We ran HSE06 on r2SCAN geometries on an O atom (bonded to 1 Ga and 3 Zn; 2.92 Å from the defect) at an O vacancy holding one H (charge -1; as H on metal; the missing O was bonded to 1 Ga and 2 Zn; nearest metals Zn at 1.6 Å, Zn at 1.7 Å, Zn at 2.1 Å, Zn at 2.2 Å and Zn at 3.3 Å) in amorphous In-Ga-Zn oxide (In:Ga:Zn = 1:1:4) (remark: such values missed their lab check; a learned potential made the glass; it may ionize in a larger cell; metals trap two of the electrons, and in HSE06 such forms are almost never as stable as charge +1; includes a lasting rearrangement of the glass) and found that its ¹⁷O QCC (C_Q) is -2.68 MHz.
When Pd at the Σ3 (112)[1-10] symmetric tilt grain boundary in fcc Cu (most stable site, one solute atom per 0.63 nm²) is calculated with DFT-r2SCAN, the r_min(Pd–Cu) measured from the solute is 2.51 Å, the net Bader charge of the Pd solute is -0.37 e and the V_Vor(Pd solute) is 12.7 Å³.
We ran HSE06-D3(BJ)//r2SCAN+rVV10 on the reaction Br* + H* → HBr(g) (recombinative desorption) at neighbouring atoms of two dimers in one row (Ge-Br and Ge-H) on otherwise H-terminated Ge(001)-(2×1) (2.56 nm² cell) (remark: r2SCAN+rVV10 missed its lab check on barriers; no saddle was found) and found that its barrier height is 2.58 eV.
We ran TASK on r2SCAN geometries on Ge (Fd-3m) with P on 0.463% of the Ge sites (2.0×10²⁰ cm⁻³) (periodic array of neutral dopants, at the undoped r2SCAN lattice, no spin-orbit coupling, conduction band edge taken at L) (remark: not checked against measurements; the sampled k-points may miss some valleys) and found that its EF − EC is 0.190 eV.